thallium monosulfide (100) (space group Fm-3m); GGA-PBE; surface energy γ 0.16 J/m2
cubic double perovskite strontium aluminum tantalate; PBEsol, harmonic; softest optical mode frequency at q = 0 in GGA-PBEsol (negative if unstable) -50 cm^-1; highest Γ-point phonon frequency without LO-TO splitting (PBEsol) 857 cm^-1; lowest cell-doubling zone-boundary phonon frequency from PBEsol (imaginary frequencies given as negative) 65 cm^-1; PBEsol minimum phonon frequency ω_min (negative if imaginary, otherwise set to 0) -50 cm^-1; upper edge of the PBEsol phonon spectrum 857 cm^-1
Ca3CoScO6 (space group R-3c); r2SCAN+U (on a learned potential's structures, which DFT didn't relax again where its forces were small, with any size correction from that potential's own relaxations); activation energy for interstitial copper hopping 0.67 eV
niobium vanadium tin germanide (Nb4VSn2Ge) (space group I4/mcm); r²SCAN; largest atomic magnetic moment 1.60 μB; μ0M 0.00 T; abs(P(EF)) 0.0 %; energy gain of the FM state over the most stable alternative spin configuration -112 meV per magnetic atom
LiGe2N3 (space group Cc); r²SCAN; volume per atom 10.9 Å^3/atom
dihafnium sulfide (01-11) (space group P-3m1); r²SCAN; surface energy γ 1.43 J/m2
Y3Si5/Si interface with 1/3 ML Al in plane 2 and a doping concentration of 1 × 10²⁰ cm⁻³; PBE; Schottky barrier height for electrons 0.461 eV; interfacial work of separation 2.68 J/m2; depth of the Fermi level in the slab's own bands 0.00 eV; decimal logarithm of the specific contact resistivity ρc on the p-doped semiconductor -8.59 Ω cm²
LiAsF6 (space group R-3); HSE; calculated smallest direct band-gap energy Eg,dir 8.46 eV
⅓ H + ⅓ I + ⅓ OH on Si(111) at −2% strain; GGA-PBEsol (remark: counted from the hydrogen-terminated face); Δ(surface stress) 0.0115 N/m
lanthanum antimonide (La2Sb) (space group I4/mmm), (112) face; GGA-PBE; work function Φ 2.92 eV
cesium scandium double molybdate (space group P-3m1); NEVPT2; energy of the ⁴T2 crystal-field band of trivalent chromium 1.89 eV; ⁴A2→⁴T1(F) transition energy of Cr³⁺ 2.88 eV
L21 Ni2MnIn (110); PET-MAD, on a structure that it relaxed and DFT didn't; MLIP adsorption energy E_ads of H at the MLIP-relaxed geometry -0.86 eV; adsorption energy E_ads of CH3 (structure optimized and energy computed with a machine-learning interatomic potential) 0.03 eV; ΔE_ads(H) − ΔE_ads(CH3) (MLIP energies, MLIP-relaxed geometry) -0.89 eV
Ge in Al34Ga14N48; r2SCAN (Freysoldt); (+/−) level depth 0.00522 eV; U value of the defect 0.0874 eV; E_opt 1.62 eV
InP with Zn impurities at 10^16.72 cm⁻³, grown at 850 °C under conditions corresponding to 0.48 on a scale from anion-poor (0) to anion-rich (1); r2SCAN (remark: an upper limit); log10 of the compensating charge density in e/cm³ 12
SiB2O5 (space group C2); evGW0 from r2SCAN; minimum vertical QP gap in eigenvalue-only self-consistent GW with fixed W (evGW0) 10.25 eV
palladium indium phosphide (Pd5InP) (space group P4/mmm), (001) face; RPBE; C adsorption energy (RPBE) 3.19 eV; adsorption energy of CH3 calculated with the RPBE functional 1.12 eV; E_ads(C) − E_ads(CH3) (RPBE) 2.06 eV
lithium lanthanum gallium selenide (Li2LaGaSe4) (space group I-42m); r2SCAN+rVV10; mass density 4.94 g/cc; cohesive energy (E_coh) 4.16 eV/atom
indium monobromide (space group Fm-3m); r²SCAN; shear modulus μ 5 GPa; Young's modulus of elasticity 14 GPa
lanthanum nickel germanide (LaNiGe) (space group P-6m2); r²SCAN; calculated VBM–CBM gap 0.00 eV
NiSi2 on Si, type A, 1/3 B in plane 1, doped to 2.5 × 10²⁰ cm⁻³; PBE; Schottky barrier height for electrons 0.646 eV; interfacial work of separation 2.34 J/m2; depth of the Fermi level in the slab's own bands 0.071 eV; decimal logarithm of the specific contact resistivity ρc on the p-doped semiconductor -9.16 Ω cm²
potassium copper scandium sulfide (KCuSc2S4) (space group R3m); r²SCAN; net magnetization 0.00 Bohr magnetons per atom
CH3SeH at a Ge dimer site on −2%-strained Ge(100); Serenity (CCSD(T)-in-PBE projector embedding); binding energy of the molecularly adsorbed state 0.959 eV; H-transfer activation energy Ea 0.163 eV; binding energy for dissociative adsorption 2.80 eV; energy released on dissociation 1.84 eV
NaNi2Ga intermetallic (space group Fm-3m); r²SCAN; volume per atom 13.0 Å^3/atom
BeSiAs2 (space group Pmc2_1), gap: HSE06, wavelength: 589, thickness: 500; r2SCAN with independent particles and HSE06's gap, where absorption reaches 1 per μm (remark: by direct transitions alone, 0.63 eV above the indirect gap); photon energy at which the absorption coefficient reaches 1 μm⁻¹ 1.86 eV